First-principles data

optB88-vdW on rev-vdW-DF2 geometries predicts that an ordered monolayer of the sulfonic acid C8H18O3S (R-SO3H → RSO3* + H*, R = octyl, H* on a surface anion) on uncoated hexagonal La2O3 (0001) (areal density 4.99 nm⁻², 2-molecule supercell) (remark: this kind of calculation missed its lab check; such changes were mostly too negative; includes a rearrangement of the surface) has a change in work function on coating (the step in the vacuum level, with no band bending) of -1.59 eV.

optB88-vdW on rev-vdW-DF2 geometries gives an ordered monolayer of the thiol C12H23F3S (R-SH → RS* + ½ H2, R = 12,12,12-trifluorododecyl) on (111) face of bare rhodium (areal density 4.02 nm⁻², 1-molecule supercell) (remark: this kind of calculation missed its lab check; such changes were mostly too negative; noisy by about 0.05 eV) a change in work function on coating of -0.37 eV.

optB88-vdW on rev-vdW-DF2 geometries gives an ordered monolayer of the phosphonic acid C6H6F9O3P (R-PO(OH)2 → RPO3H* + ½ H2, R = 1H,1H,2H,2H-perfluorohexyl) on (110) face of bare tantalum (areal density 3.26 nm⁻², 1-molecule supercell) (remark: this kind of calculation missed its lab check; such changes were mostly too negative; noisy by about 0.05 eV) a change in work function on coating of -2.20 eV.

r2SCAN+rVV10 on rev-vdW-DF2 geometries gives an ordered monolayer of the thiol C2H6S (R-SH → RS* + H*, R = ethyl, H* on a surface anion) on unpassivated (10-10) face of wurtzite ZnO (areal density 3.98 nm⁻², 2-molecule supercell) (remark: this kind of calculation missed its lab check; such changes were mostly too negative) a change in work function on coating (the step in the vacuum level, with no band bending) of -0.59 eV.

rev-vdW-DF2 predicts that an ordered monolayer of C6H6O (R-OH → RO* + H*, R = phenyl, H* on a surface anion) on bare anatase TiO2(101) slab (areal density 3.45 nm⁻², 2-molecule supercell) (remark: this kind of calculation missed its lab check; such changes were mostly too negative) has a change in work function on coating (the step in the vacuum level, with no band bending) of -1.16 eV.

rev-vdW-DF2 predicts that an ordered monolayer of the alcohol C18H38O (R-OH → RO* + ½ H2, R = octadecyl) on clean NiAl(110) surface (areal density 4.33 nm⁻², 1-molecule supercell) (remark: this kind of calculation missed its lab check; such changes were mostly too negative) has a change in work function on coating of -1.92 eV.

rev-vdW-DF2 gives an ordered monolayer of the phosphonic acid C7H9O3P (R-PO(OH)2 → RPO3H* + ½ H2, R = benzyl) on (111) face of bare silver (areal density 4.63 nm⁻², 2-molecule supercell) (remark: this kind of calculation missed its lab check; such changes were mostly too negative) a change in work function on coating of -0.09 eV.

BEEF-vdW on rev-vdW-DF2 geometries gives an ordered monolayer of the amine C10H6F17N (R-NH2 → RNH2*, R = 1H,1H,2H,2H-perfluorodecyl) on bare CoSi2(111), ending in a Si-Co-Si trilayer (areal density 2.34 nm⁻², 2-molecule supercell) (remark: this kind of calculation missed its lab check; such changes were mostly too negative) a change in work function on coating of -1.49 eV.

BEEF-vdW on rev-vdW-DF2 geometries gives an ordered monolayer of the thiol C11H22S (R-SH → RS* + H*, R = undec-10-enyl, H* on a surface anion) on unpassivated (110) face of rutile-structured SnO2 (areal density 3.11 nm⁻², 2-molecule supercell) (remark: this kind of calculation missed its lab check; sensitive to the slab's thickness; such changes were mostly too negative) a change in work function on coating (the step in the vacuum level, with no band bending) of -1.14 eV.

BEEF-vdW on rev-vdW-DF2 geometries gives an ordered monolayer of the thiol C4H10S (R-SH → RS* + ½ H2, R = butyl) on bare TiC(100) (5.36 molecules per nm², 1 per cell) (remark: this kind of calculation missed its lab check; such changes were mostly too negative) a change in work function on coating of -2.00 eV.

optB88-vdW on rev-vdW-DF2 geometries predicts that an ordered monolayer of the carboxylic acid C9H18O2 (R-COOH → RCOO* + H*, R = octyl, H* on a surface anion) on bare tetragonal SrTiO3(001), SrO-ended (3.3 molecules per nm², 1 per cell) (remark: this kind of calculation missed its lab check; such changes were mostly too negative) has a change in work function on coating (the step in the vacuum level, with no band bending) of 1.51 eV.

rev-vdW-DF2 gives an ordered monolayer of the aminosilane C14H16F17NSi (O-H* + R-SiMe2(NMe2) → O-SiMe2R* + HNMe2, R = 1H,1H,2H,2H-perfluorodecyl) on 4H-SiC (0001) bearing a single OH on each uppermost Si atom (areal density 2.44 nm⁻², 1-molecule supercell) (remark: this kind of calculation missed its lab check; on the hexagonally stacked one of this polytype's two terraces; such changes were mostly too negative; the uncoated slab has two close forms, which differ in work function) a change in work function on coating (the step in the vacuum level, with no band bending) of 0.46 eV.

optB88-vdW on rev-vdW-DF2 geometries gives an ordered monolayer of the sulfonic acid C10H5F17O3S (R-SO3H → RSO3* + ½ H2, R = 1H,1H,2H,2H-perfluorodecyl) on (111) face of bare platinum (areal density 3 nm⁻², 1-molecule supercell) (remark: this kind of calculation missed its lab check; such changes were mostly too negative; noisy by about 0.05 eV) a change in work function on coating of -0.18 eV.

r2SCAN+rVV10 on rev-vdW-DF2 geometries predicts that an ordered monolayer of the thiol C7H8S (R-SH → RS* + ½ H2, R = benzyl) on (110) face of bare molybdenum (areal density 3.58 nm⁻², 1-molecule supercell) (remark: this kind of calculation missed its lab check; such changes were mostly too negative) has a change in work function on coating of -1.62 eV.

BEEF-vdW on rev-vdW-DF2 geometries gives an ordered monolayer of the carboxylic acid C7HF5O2 (R-COOH → RCOO* + H*, R = pentafluorophenyl, H* on a surface anion) on bare AlN(10-10) (3.24 molecules per nm², 2 per cell) (remark: this kind of calculation missed its lab check; such changes were mostly too negative) a change in work function on coating (the step in the vacuum level, with no band bending) of -0.64 eV.

BEEF-vdW on rev-vdW-DF2 geometries gives an ordered monolayer of the silanetriol C8H20O3Si (O-H* + R-Si(OH)3 → O-Si(OH)2R* + H2O, R = octyl) on monoclinic ZrO2(-111) hydroxylated to 4.5 bridging OH nm⁻² (areal density 4.51 nm⁻², 2-molecule supercell) (remark: this kind of calculation missed its lab check; such changes were mostly too negative; the silanes aren't cross-linked; includes a rearrangement of the surface) a change in work function on coating (the step in the vacuum level, with no band bending) of 0.05 eV.

r2SCAN+rVV10 on rev-vdW-DF2 geometries predicts that an ordered monolayer of the carboxylic acid C7H6O2 (R-COOH → RCOO* + H*, R = phenyl, H* on a surface anion) on bare β-Ga2O3(010) (areal density 4.37 nm⁻², 3-molecule supercell) (remark: this kind of calculation missed its lab check; such changes were mostly too negative) has a change in work function on coating (the step in the vacuum level, with no band bending) of -2.16 eV.

rev-vdW-DF2 predicts that an ordered monolayer of the alkene C8H3F5 (Ge-H* + R-CH=CH2 → Ge-CH2CH2R*, R = pentafluorophenyl) on Ge(100)-(2×1), with one H on each dimer atom (3.13 molecules per nm², 2 per cell) (remark: this kind of calculation missed its lab check; such changes were mostly too negative) has a change in work function on coating (the step in the vacuum level, with no band bending) of 0.59 eV.

rev-vdW-DF2 gives an ordered monolayer of the carboxylic acid C7H5F9O2 (R-COOH → RCOO* + H*, R = 1H,1H,2H,2H-perfluorohexyl, H* on a surface anion) on clean GaN(10-10) surface (areal density 2.43 nm⁻², 2-molecule supercell) (remark: this kind of calculation missed its lab check; such changes were mostly too negative) a change in work function on coating (the step in the vacuum level, with no band bending) of -0.10 eV.

BEEF-vdW on rev-vdW-DF2 geometries gives an ordered monolayer of the carboxylic acid C11H5F17O2 (R-COOH → RCOO* + H*, R = 1H,1H,2H,2H-perfluorodecyl, H* on a surface anion) on unpassivated (110) face of rutile-structured GeO2 (areal density 3.74 nm⁻², 2-molecule supercell) (remark: this kind of calculation missed its lab check; sensitive to the slab's thickness; such changes were mostly too negative) a change in work function on coating (the step in the vacuum level, with no band bending) of -0.37 eV.

optB88-vdW on rev-vdW-DF2 geometries gives an ordered monolayer of the carboxylic acid C8H8O2 (R-COOH → RCOO* + ½ H2, R = benzyl) on bare Co(0001) (3.17 molecules per nm², 1 per cell) (remark: this kind of calculation missed its lab check; such changes were mostly too negative; noisy by about 0.05 eV) a change in work function on coating of -1.12 eV.

optB88-vdW on rev-vdW-DF2 geometries gives an ordered monolayer of the sulfonic acid C4H10O3S (R-SO3H → RSO3* + ½ H2, R = butyl) on clean TiN(100) surface (areal density 3.2 nm⁻², 2-molecule supercell) (remark: this kind of calculation missed its lab check; such changes were mostly too negative; noisy by about 0.05 eV) a change in work function on coating of 0.89 eV.

BEEF-vdW on rev-vdW-DF2 geometries predicts that an ordered monolayer of the alkyne C6H10 (Si-H* + R-C≡CH → Si-CH=CHR*, R = butyl) on Si(110):H (1 H per topmost Si) (areal density 3.19 nm⁻², 2-molecule supercell) (remark: this kind of calculation missed its lab check; such changes were mostly too negative) has a change in work function on coating (the step in the vacuum level, with no band bending) of -0.74 eV.

BEEF-vdW on rev-vdW-DF2 geometries predicts that an ordered monolayer of the phosphonic acid C4H11O3P (R-PO(OH)2 → RPO3H* + ½ H2, R = butyl) on bare θ-TaN(0001), Ta termination (areal density 3.84 nm⁻², 2-molecule supercell) (remark: this kind of calculation missed its lab check; such changes were mostly too negative; a head's P has sunk onto the metal, so it's no plain phosphonate; a proton has passed between the heads, so the equation gives their average form) has a change in work function on coating of -2.01 eV.